Compound & Symmetry & System & Theory & Volume [Å3/atom] \\
\hline
Mg3Hf2O7 & Cmc2_1 & +1.5% biaxial strain in the (001) plane & r2SCAN meta-GGA & 11.4 \\